Simulation summary

Co1 Mo2 Ni1 (I4/mmm) by DFT (LDA) → total magnetic moment per atom 0.00 μB/atom
Fe1 Mo1 Pt2 (P4/mmm) by DFT-HSE06 → total magnetic moment per atom 0.90 μB/atom
Hf8VMo (P21/m), 2 + 2 superlattice by DFT-PBEsol → total magnetic moment per atom 0.15 μB/atom
As1 Sb1 Se2 U2 (P-4m2), 1 + 1 superlattice by DFT-r2SCAN → total magnetic moment per atom 0.91 μB/atom
Co1 Pt2 (I4/mmm) by DFT-r2SCAN → total magnetic moment per atom 0.91 μB/atom
Mo2 Ni3 Pt3 (R-3m), 1 + 1 superlattice by SCAN+rVV10 (remark: doubtful) → total magnetic moment per atom 0.49 μB/atom
Li1 Ni3 (Pm-3m) by SCAN+rVV10 → total magnetic moment per atom 0.40 μB/atom
ErIrSi3 (I4mm) by DFT-PBEsol → total magnetic moment per atom 0.50 μB/atom
As2 Mn1 P2 Ru1 (P2/m), 1 + 1 superlattice by DFT (LDA) → total magnetic moment per atom 0.17 μB/atom
Hf2Fe7 (C2/m) by DFT-r2SCAN → total magnetic moment per atom 1.67 μB/atom
Gd1 Pd2 Zr2 (I4/mmm) by DFT-PBEsol → total magnetic moment per atom 1.47 μB/atom
TaCo2 (Fd-3m) by MS-B86bl → total magnetic moment per atom 0.24 μB/atom
O4 V1 W1 (P2_1/m), 4 + 4 superlattice by HISS → total magnetic moment per atom 0.23 μB/atom
Au1 Mn1 S2 (P2/c) by DFT-PBEsol → total magnetic moment per atom 0.51 μB/atom
Co6 Ni1 Pt1 (P4/mmm), 1 + 1 superlattice by DFT-r2SCAN → total magnetic moment per atom 1.56 μB/atom
AlB2-type CrB2 (P6/mmm) by DFT-r2SCAN → total magnetic moment per atom 0.67 μB/atom